When the titanium–oxygen complex (Ti_Al–O_N) in wurtzite AlN (charge +1, spin 1/2, about Cs symmetry, nucleus: Al with 4 N at 1.87 to 1.91 Å, 2.98 Å from the atom with the most spin, mean of 2 alike) is calculated with PBEsol on HSE06 geometries, the ²⁷Al quadrupolar coupling constant is 4.21 MHz and the net unpaired spin inside the atomic Voronoi polyhedron is 0.004 electrons.